Computed values

[GFN1-xTB (tight binding)] AlBGa2P4 [P3m1], (10-10) plane strained biaxially by +3%: strain energy = 16.73 meV/atom, direction-averaged in-plane stress σip (positive for tension) = 4.417 GPa
[SevenNet-l3i5 (machine-learned potential)] AuCuDy2 [Fm-3m], shear strain of +1.5% between the [110] and [001] directions: strain energy = 0.385 meV/atom, shear component of the stress tensor = 0.370 GPa